Within PBE0-D3(BJ)//ωB97X-D3(BJ), the gas-phase dissociative electron attachment e⁻ + Rh(NMe2) → Rh⁻ + NMe2 (remark: not checked against measurements; an atom's spin-orbit lowering may be too small) is found to have a thermochemical threshold energy at 0 K of 1.21 eV.